DFT results

Q: What does r2SCAN give for BaIr2P2 (space group No. 139)?
A: The L* (CIELAB colour) is 67, the a* value is 1, the color parameter b* is 5 and the C* is 5.